{"compound": "AgCuHgGeSe4", "space_group": "I-4", "method": "N12", "formation energy [eV per atom]": -0.2}
{"compound": "Ga6BAs7", "space_group": "R3m, #160", "method": "HSE06", "volume [Å³ per atom]": 22}
{"compound": "beta-GaS", "method": "r2SCAN+D3(BJ)", "lattice constant a [Å]": 3.577, "lattice constant c [Å]": 15.48, "density [g/cm³]": 3.940, "mean distance to the nearest neighbour [Å]": 2.326, "shortest distance from Ga to its first shell of neighbours [Å]": 2.326, "longest distance from Ga to its first shell of neighbours [Å]": 2.434, "experimental value": "a = 3.585 Å (GaS type), density = 3.86 g/cm³ (hexagonal (lamellar))"}
{"compound": "In3TePS", "space_group": "P3m1, #156", "method": "GGA-PBEsol", "volume [Å³ per atom]": 23}
{"compound": "AlB4N4P", "space_group": "R3m, #160", "method": "GGA-PBEsol", "elastic Debye temperature [K]": 1195}
{"compound": "AuAgNi8", "space_group": "P2/m, #10", "method": "GGA-PBEsol", "density of states within about 0.2 eV of the Fermi level [states/eV per atom]": 1.515, "spin polarisation near the Fermi level [%]": -75.50, "largest spin moment on one atom [μB]": 0.693}
{"compound": "Sn2PbSe3", "space_group": "C2/m, #12", "method": "r²SCAN", "volume [Å³ per atom]": 28}
{"compound": "LaNaSe2", "space_group": "R-3m, #166", "method": "RPA@r2SCAN", "formation energy [eV per atom]": -2.0}
{"compound": "TaSc2LiO6", "space_group": "R3, #146", "system": "(0001) biaxial strain, ε = +2.25%", "method": "MACE-MPA-0 (machine-learned potential)", "remark": "without LO-TO splitting", "highest zone-center phonon frequency [cm⁻¹]": 711}
{"compound": "ZnNbSc2", "space_group": "P4/mmm, #123", "method": "GGA-PBEsol", "density of states within about 0.2 eV of the Fermi level [states/eV per atom]": 0.930, "mean Fermi velocity [10⁵ m/s]": 2.744, "shear modulus (Hill average) [GPa]": 43.81, "Young's modulus (Hill average) [GPa]": 113.5, "elastic constant C11 [GPa]": 145.3, "elastic constant C12 [GPa]": 47.45}
{"compound": "Cu3In", "space_group": "P-6m2, #187", "method": "LDA", "volume [Å³ per atom]": 14}
{"compound": "Cu4CdCaO6", "space_group": "Pmm2, #25", "system": "(100) biaxial strain, ε = +1.5%", "method": "GGA-PBEsol", "volume [Å³ per atom]": 12}
{"compound": "NaZn2GaO4", "space_group": "I-42m", "system": "+2% biaxial strain in the (110) plane", "method": "HSE12", "computed band gap [eV]": 3.8}
{"compound": "ZrLuGe", "space_group": "P4/nmm, #129", "method": "GGA-PBEsol", "remark": "without LO-TO splitting", "highest zone-center phonon frequency [cm⁻¹]": 249}
{"compound": "GaIrLa2Sb", "space_group": "P4/mmm, #123", "system": "lattice fixed to that of La2CoGaSb", "method": "r2SCAN+rVV10", "density of states within about 0.2 eV of the Fermi level [states/eV per atom]": 0.393}
{"compound": "InCuAg2", "space_group": "I4/mmm, #139", "method": "r²SCAN", "volume [Å³ per atom]": 17}